BiSbSeTe2, two-dimensional crystal, two monolayers stacked with a 180° twist, tellurium above antimony | DFT-HSE06 | calculated Eg (direct): 0.820 eV
InS, two-dimensional crystal | optB88-vdW | calculated Eg (direct): 1.882 eV
SnS2, sheet, two layers, parallel, S over a deeper S | DFT-HSE06 | calculated Eg (direct): 2.593 eV
WSe2, sheet, two layers, turned 180°, Se over Se | HSE06@PBE (remark: doubtful: the step to a band edge, which was taken from another method's bands, may not hold here) | calculated Eg (direct): 2.286 eV